compound  symmetry  system  method  volume [Å³/atom]
Ge2Si3  No. 8  biaxially strained by -3% in the (010) plane  CHGNet 0.3.0 (machine-learned potential)  21
AlGaIn2N4  No. 8  biaxially strained by +0.8% in the (001) plane  GFN1-xTB (tight binding)  15
AsBrHgPb  No. 160  -  r²SCAN  37
Si2Sn  No. 44  -  MACE-MPA-0 (machine-learned potential)  25